Computed values

r²SCAN+rVV10 gives 4H hexagonal NdGaO3 (stress-free, space group P31c) (remark: not checked against measurements; the 4H hexagonal cell's phonons weren't tested) a smallest unit cell dimension of 5.493 Å, a length of the intermediate cell axis of 5.493 Å, a longest lattice parameter of 9.167 Å, a Vf.u. of 59.89 Å3 and a maximum atomic displacement from ideal positions of 0.47 Å.

r²SCAN+rVV10 gives Dy-doped anatase TiO₂ with 1 Dy on the Ti sublattice and 1 H at interstitial sites per 8 f.u. (relaxed to zero stress, lowest-energy configuration sampled, SG P1) (remark: not checked against measurements) a smallest unit cell dimension of 3.768 Å, a length of the intermediate cell axis of 3.801 Å, a longest lattice parameter of 10.090 Å, a Vf.u. of 36.12 Å3 and a maximum atomic displacement from ideal positions of 0.80 Å.

r²SCAN+rVV10 gives the α-PbO₂ phase of TiO₂ with 3 germanium in place of titanium per 8 formula units (single stress-free SQS cell, P1) (remark: not checked against measurements; the α-PbO2-type cell's phonons weren't tested) a smallest unit cell dimension of 4.463 Å, a length of the intermediate cell axis of 4.842 Å, a longest lattice parameter of 5.425 Å, a Vf.u. of 29.30 Å3 and a maximum atomic displacement from ideal positions of 0.09 Å.

r²SCAN+rVV10 gives brookite TiO2 with 6 Ge for Ti in 8 formula units (one quasi-random cell, stress-free, space group Pc) (remark: not checked against measurements; the brookite cell's phonons weren't tested) a smallest unit cell dimension of 5.039 Å, a length of the intermediate cell axis of 5.317 Å, a longest lattice parameter of 8.889 Å, a Vf.u. of 29.77 Å3 and a maximum atomic displacement from ideal positions of 0.07 Å.

r²SCAN+rVV10 gives an anatase TiO₂ supercell of 8 formula units with 2 Y and 1 W substituting for Ti (relaxed to zero stress, lowest-energy configuration sampled, SG P1) (remark: not checked against measurements; the anatase cell is partly reconstructed) a smallest unit cell dimension of 3.723 Å, a length of the intermediate cell axis of 3.845 Å, a longest lattice parameter of 10.589 Å, a Vf.u. of 37.21 Å3 and a maximum atomic displacement from ideal positions of 1.26 Å.

r²SCAN+rVV10 predicts that TiO₂ (anatase, 16 f.u.) with 2 of the Ti sites occupied by Y and 1 of the O sites vacant (relaxed to zero stress, lowest-energy configuration sampled, SG P1) (remark: not checked against measurements; the anatase cell is probably only metastable) has a smallest unit cell dimension of 3.807 Å, a length of the intermediate cell axis of 3.808 Å, a longest lattice parameter of 9.915 Å, a Vf.u. of 35.94 Å3 and a maximum atomic displacement from ideal positions of 0.58 Å.

r²SCAN+rVV10 gives baddeleyite-type TiO2 with 3 Zr for Ti in 8 formula units (single stress-free SQS cell, P1) (remark: not checked against measurements; the baddeleyite-type cell's phonons weren't tested) a smallest unit cell dimension of 4.937 Å, a length of the intermediate cell axis of 4.974 Å, a longest lattice parameter of 5.206 Å, a Vf.u. of 31.60 Å3 and a maximum atomic displacement from ideal positions of 0.37 Å.

r²SCAN+rVV10 gives Gd-doped anatase TiO₂ with 1 Gd on the Ti sublattice and 1 H at interstitial sites per 8 f.u. (relaxed to zero stress, lowest-energy configuration sampled, SG P1) (remark: not checked against measurements) a smallest unit cell dimension of 3.760 Å, a length of the intermediate cell axis of 3.781 Å, a longest lattice parameter of 10.196 Å, a Vf.u. of 36.22 Å3 and a maximum atomic displacement from ideal positions of 0.84 Å.